Computed values

When AlVO4 (Cmcm) is calculated with GAM (remark: doubtful), the electron effective mass is 2.50 electron masses.
When Sc5SbAs4 (No. 71) is calculated with PBEsol, the bulk modulus is 87 GPa.
When Cs2Pd3Se4 (No. 69) is calculated with PBEsol (remark: doubtful), the mean electronic relative permittivity is 7.372 and the long-wavelength refractive index (mean over directions) is 2.715.
We ran MEAM (force field) on MoPt3 (No. 59) (ε_biax = +1.6% in the (100) plane) and found that its volume is 15.1 Å³ per atom.